formula	space group	system	theory	volume [Å³/atom]
orthorhombic ordered Ga0.8Al0.2P	Imm2	-1.2% (001) biaxial strain	PBE	20.6